Q: What does GGA-PBEsol give for Ni5Fe (space group Cmmm, orthorhombic)?
A: The K0 is 226 GPa.

Task: estimate the PET-MAD-S 1.6 (machine-learned potential) result for Sc6Si2C (space group Fm-3m, cubic).
Answer: K0 93 GPa

Q: What does PET-OMat-S (machine-learned potential) give for ordered Nb2Se1.5S1.5 (space group Pm, monoclinic)?
A: The K0 is 72 GPa.

Q: What does GGA-PBEsol give for Ag2GeS2Te (space group Imm2, orthorhombic)?
A: The K0 is 59 GPa.

Task: estimate the GGA-PBEsol result for Pt2RhTa3 (space group P4/mmm, tetragonal).
Answer: K0 268 GPa

Q: What does EAM (force field) give for Au2Ag3 (space group C2/m)?
A: The K0 is 129 GPa.

Q: What does r²SCAN give for SnMgCs2S4 (space group I-42m, tetragonal)?
A: The K0 is 24 GPa.

Q: What does MACE-MPA-0 (machine-learned potential) give for ordered W0.5Mo0.5Ge0.5Si1.5 (space group Cmcm, orthorhombic)?
A: The K0 is 246 GPa.

Task: estimate the Stillinger-Weber (force field) result for HgCd5Se6 (space group P31m, trigonal).
Answer: K0 53 GPa

Task: estimate the rVV10 result for ordered MoS1.5Te0.5 (space group Pmc2_1, orthorhombic).
Answer: K0 50 GPa

Q: What does MACE-MPA-0 (machine-learned potential) give for ZnSr2O3 (space group C2/c, monoclinic)?
A: The K0 is 73 GPa.

Task: estimate the GGA-PBEsol result for PdRbCsSe2 (space group Imm2, orthorhombic).
Answer: K0 29 GPa

Task: estimate the PET-MAD-S 1.6 (machine-learned potential) result for ScHf4Rh5 (space group P4/mmm).
Answer: K0 151 GPa

Q: What does PET-MAD-S 1.6 (machine-learned potential) give for ZnZr4Sb (space group P4/mcc, tetragonal)?
A: The K0 is 99 GPa.

Task: estimate the r²SCAN result for ordered Hf0.75Ti0.25S2 (space group R-3m, rhombohedral).
Answer: K0 50 GPa

Q: What does HSE12s give for TiZnIn2 (space group P4/mmm)?
A: The K0 is 93 GPa.

Task: estimate the PET-OMat-S (machine-learned potential) result for In5SnSbAs2Te (space group P1).
Answer: K0 37 GPa

Task: estimate the GGA-PBEsol result for CoIn5 (space group I4/mcm).
Answer: K0 69 GPa

Task: estimate the GGA-PBEsol result for VCr2Mn (space group I4/mmm).
Answer: K0 271 GPa

Task: estimate the GGA-PBEsol result for Al5Fe6Mn (space group Cmmm, orthorhombic).
Answer: K0 196 GPa

Q: What does PET-OMat-S (machine-learned potential) give for RhMo3 (space group Pm-3n, cubic)?
A: The K0 is 244 GPa.

Q: What does MACE-MPA-0 (machine-learned potential) give for FeRb2H4 (space group I4/mmm, tetragonal)?
A: The K0 is 16 GPa.

Q: What does MACE-MPA-0 (machine-learned potential) give for BaCaAu2 (space group P4/mmm)?
A: The K0 is 35 GPa.

Q: What does HSE give for Ga2Ti2Hf (space group P4/mbm, tetragonal)?
A: The K0 is 129 GPa.

Q: What does PET-MAD-S 1.6 (machine-learned potential) give for AlTlFr2F6 (space group Fm-3m, cubic)?
A: The K0 is 39 GPa.

Task: estimate the GGA-PBEsol result for Mo8W5Nb3 (space group Cmmm, orthorhombic).
Answer: K0 273 GPa

Task: estimate the MACE-MPA-0 (machine-learned potential) result for La2AsTe (space group P4/mmm, tetragonal).
Answer: K0 60 GPa

Task: estimate the SevenNet-0+D3(BJ) (machine-learned potential) result for KGeF2I (space group P2_1/m, monoclinic) (remark: doubtful: it relaxed to a cell whose proportions differ from the given one's by over 8%).
Answer: K0 15 GPa

Q: What does PET-OMAD-S (machine-learned potential) give for WNbTi8N10 (space group Cmmm, orthorhombic)?
A: The K0 is 290 GPa.

Task: estimate the MACE-MPA-0 (machine-learned potential) result for Ta8VMo3 (space group I4mm).
Answer: K0 232 GPa

Q: What does GGA-PBEsol give for RuKTeO6 (space group P312, trigonal) (remark: not the ground state)?
A: The K0 is 54 GPa.

Q: What does PET-OMat-S (machine-learned potential) give for Co5RhRu2 (space group P3m1, trigonal)?
A: The K0 is 189 GPa.